Calculated properties

[optB86b-vdW] Ir5Sn2 (space group P4/mmm): D(E) averaged from about 0.2 eV below to about 0.2 eV above E_F = 1.060 states/eV per atom